Q: What does HSE give for tetragonal Cu2CoBr4 (space group No. 121)?
A: The E_f is -0.8 eV atom⁻¹.

Task: estimate the HSE result for orthorhombic RhAgCu2 (space group No. 25).
Answer: E_f 0.2 eV atom⁻¹

Q: What does r2SCAN+SOC give for rhombohedral MgScCu3Ag (space group No. 160)?
A: The E_f is -0.2 eV atom⁻¹.

Task: estimate the HSE result for orthorhombic Sr2YScPt4Zn2 (space group No. 21).
Answer: E_f -0.9 eV atom⁻¹

Task: estimate the DFT-LDA result for CdZnGa4O8 (space group R3m) (remark: doubtful: it includes the strain energy of another functional's geometry).
Answer: E_f -2.0 eV atom⁻¹

Task: estimate the r²SCAN result for orthorhombic Y2InTaO7 (space group No. 40).
Answer: E_f -3.2 eV atom⁻¹

Task: estimate the r²SCAN result for tetragonal Li2LaAlO4 (space group No. 121).
Answer: E_f -3.1 eV atom⁻¹

Task: estimate the r²SCAN result for Mg2YAs2 (space group P-3m1).
Answer: E_f -1.0 eV atom⁻¹